DFT results

DFT-LDA predicts that a bilayer of α-In2Se3-type In2S3 (fourfold side up) on α-In2Se3-type In2S3 (fourfold side down) in AbBcA AcBbA stacking (biaxially strained by -4%, stacking written from the bottom layer up, anion sites capitalized) (remark: not checked against measurements; a layer's own planes slip at some shifts, so it may keep its form only by symmetry) has an energy measured from that of the AbBcA BaCcB stacking sequence of 66.34 meV per unit cell and a perpendicular distance between facing atomic planes of neighbouring layers of 3.595 Å.